{"formula": "Cs3Rh2F9", "sg": "P63/mmc", "xc": "DFT (r2SCAN)", "vibrational free energy at 50 K [meV atom⁻¹]": 42, "vibrational free energy at 100 K [meV atom⁻¹]": 37, "vibrational free energy at 200 K [meV atom⁻¹]": 18, "vibrational free energy at 298 K [meV atom⁻¹]": -12, "vibrational free energy at 600 K [meV atom⁻¹]": -141, "vibrational free energy at 1000 K [meV atom⁻¹]": -371}
{"formula": "orthorhombic Sn(SCN)F", "sg": "Pnma, orthorhombic", "xc": "r2SCAN+rVV10", "vibrational free energy at 50 K [meV atom⁻¹]": 68, "vibrational free energy at 100 K [meV atom⁻¹]": 63, "vibrational free energy at 200 K [meV atom⁻¹]": 45, "vibrational free energy at 298 K [meV atom⁻¹]": 18, "vibrational free energy at 600 K [meV atom⁻¹]": -101, "vibrational free energy at 1000 K [meV atom⁻¹]": -314}